First-principles data

gaseous GeH2(NCMe)⁺, doublet, cation of: (acetonitrile)dihydridogermanium by ωB97X-D3(BJ) => vibrational zero-point energy 1.687 eV
gaseous CFCl2I⁻, doublet, anion of: dichlorofluoroiodomethane by ωB97X-D3(BJ) => vibrational zero-point energy 0.232 eV, ω<sub>min</sub> (harmonic) 70 cm⁻¹, highest harmonic vibrational frequency 1057 cm⁻¹